| formula | symmetry | method | result |
|---|---|---|---|
| MgLi2SiSe4 | Pmn21 | PET-MAD-S 1.6 (machine-learned potential) | G<sub>Hill</sub> 14.31 GPa; isotropic Young's modulus in the Voigt–Reuss–Hill (VRH) scheme 37.80 GPa; ν<sub>H</sub> 0.321; polycrystalline longitudinal sound velocity 4.018 km/s; polycrystalline shear wave velocity 2.064 km/s; Debye temperature from elastic constants 239.9 K |
| monoclinic InGaAl2P3As | Cm, #8 | PET-OMat-S (machine-learned potential) | average volume per atom 22.7 A^3/atom |